Computed values

Crystal & Case & Method & Remark & Result \\
\hline
clean W(110) surface & reaction SiH3(NiPr2) → SiH2(NiPr2)* + H* (SiH3(NiPr2) = (diisopropylamino)silane) at a full inhibitor layer of aniline (bound by aniline → C6H6N* + ½ H2; 2.7 per nm²), less one molecule per cell,, lateral cell area 1.48 nm², under 10 Pa of gas & transition-state theory on r²SCAN+rVV10 & not checked against measurements; with estimated vibrations & log10 of the prefactor of the reaction from the adsorbed state in s⁻¹ (250 °C) 13.1; log10 of the rate constant of the reaction from the adsorbed state in s⁻¹ (250 °C) 11.3 \\
clean (100)-oriented TiN surface & reaction [C5H7O2]* + MoF6 → F* + [C5H7O2]MoF5* at a full inhibitor layer of acetylacetone (enol) (bound by Hacac → C5H7O2* + ½ H2; 3.4 per nm²), lateral cell area 1.78 nm², under 10 Pa of gas & transition-state theory on r²SCAN+rVV10 & not checked against measurements; each molecule is taken to wait as the bound ion; from a constrained structure, not a true saddle; its electronic state is in doubt; the adsorbed precursor is ionized, so this holds only at about one per cell; with estimated vibrations & log10 of the prefactor of the reaction from the adsorbed state in s⁻¹ (400 °C) 10.8; log10 of the rate constant of the reaction from the adsorbed state in s⁻¹ (400 °C) -10.3 \\
bare Cu(111) & reaction Ta(NtBu)(NMe2)3 → Ta(NtBu)(NMe2)2* + NMe2* (Ta(NtBu)(NMe2)3 = (tert-butylimido)tris(dimethylamido)tantalum) at a full inhibitor layer of aniline (bound by aniline → C6H6N* + ½ H2; 5.4 per nm²), less one molecule per cell,, 1.48 nm² cell, gas at 10 Pa & transition-state theory on r²SCAN+rVV10 & not checked against measurements; a surface atom is drawn up, over an unknown barrier; from a constrained structure, not a true saddle; the inhibitors move aside, over an unknown barrier; with estimated vibrations & log10 of the prefactor of the reaction from the adsorbed state in s⁻¹ (250 °C) 10.5; log10 of the rate constant of the reaction from the adsorbed state in s⁻¹ (250 °C) -19.6 \\